La5Pd2Pt5 (space group C2/m)
functional: r2SCAN
small-sphere absorption in water over the 400–700 nm range: 14 μm²/μm³
small-sphere absorption in water over the 700–1350 nm range: 7.7 μm²/μm³

YPtCu (space group Cmcm)
functional: r2SCAN
small-sphere absorption in water over the 400–700 nm range: 19 μm²/μm³
small-sphere absorption in water over the 700–1350 nm range: 6.1 μm²/μm³